Within r2SCAN meta-GGA, Au10MoCr in C2/m, monoclinic is found to have a formation energy of 0.09 eV per atom.
ScRhAgAu in Pmmm was studied in r²SCAN-L (remark: doubtful: it includes the strain energy of another functional's geometry), where its formation energy equals -0.53 eV per atom.